{"compound": "bond-breaking step that turns adsorbed CH3N into adsorbed CH3 plus nitrogen adatom on Al/Ru-terminated RuAl(110)", "method": "r2SCAN+rVV10//rev-vdW-DF2", "remark": "not checked against measurements; the slab's lower magnetic state isn't used", "reaction energy at infinite separation of the adsorbed species [eV]": -0.08}
{"compound": "surface step Rh(hfac)* + H* → Rh* + Hhfac* on Rh(100)", "system": "Hhfac: hexafluoroacetylacetone (enol), hfac: hexafluoroacetylacetonate", "method": "RPBE//rev-vdW-DF2", "remark": "this method puts whole depositions too far uphill; a bond is so stretched that an adsorbate may be little more than its pieces", "reaction energy at infinite separation of the adsorbed species [eV]": -0.16}
{"compound": "α-cristobalite SiO2(101) surface with 4.9 single silanol groups/nm²", "system": "reaction O-SiMe2(NMe2)* + O → O-SiOMe(NMe2)* + Me (ligand's substitution by a radical; following O-H* + SiMe2(NMe2)2 → O-SiMe2(NMe2)* + HNMe2; the grafted Si is bonded to one O of the surface), simulation cell of area 1.63 nm²", "method": "rev-vdW-DF2//r2SCAN+rVV10", "remark": "not checked against measurements", "E_rxn (non-interacting reactants to non-interacting products) [eV]": -2.28}
{"compound": "bare SrO-terminated tetragonal SrTiO3(001)", "system": "etch step F2(g) → 2 F (each on 2 Sr) (F2 breaking its F-F bond), cell area 1.21 nm²", "method": "HSE06-D3(BJ)//r2SCAN+rVV10", "remark": "not checked against measurements", "energy of the product relative to the separated reactants [eV]": -4.20}
{"compound": "the reaction HCOOH* → CHOH* + O* on Ru(0001) precovered with 5.9 O per nm²", "system": "1.02 nm² cell", "method": "RPBE//rev-vdW-DF2", "remark": "not checked against measurements", "reaction energy at infinite separation of the adsorbed species [eV]": 0.71}
{"compound": "amorphous Si3N4 surface terminated with 4.3 NH2 and 4.3 NH per nm²", "system": "etch step (*N)2(*NH)SiF + HCl(g) → (*N)2SiClF···*NH2 (HCl adding across the Si-N back bond (to *NH)), reacting Si (pre-reaction bonds Si–F 1.61, Si–N 1.70/1.78/1.82 Å), 1.16 nm² slab cell", "method": "HSE06-D3(BJ)//r2SCAN+rVV10", "remark": "not checked against measurements; its edge-sharing tetrahedra may be unusually reactive; one patch of a glass that a learned potential made; one site of one small amorphous model; other bonds change too; the surface is metastable, as it has a lower form", "energy change on forming the product from the separated reactants [eV]": -2.28}
{"compound": "reaction Cu(CF3C(O)CC(CF3)O)(vtms)* → Cu(vtms)* + CF3C(O)CC(CF3)O* on Al/Cu-terminated η2-CuAl(001) (axes b < c < a)", "system": "vtms: vinyltrimethylsilane, SiC5H12", "method": "optB88-vdW//rev-vdW-DF2", "remark": "this method puts whole depositions too far uphill", "reaction energy at infinite separation of the adsorbed species [eV]": -0.74}
{"compound": "the reaction CH3CHCHC* → CH2CHCHC* + H* on Al/Cu-terminated θ-CuAl2(101)", "method": "rev-vdW-DF2", "remark": "not checked against measurements; the surface itself rearranges", "reaction energy at infinite separation of the adsorbed species [eV]": 0.30}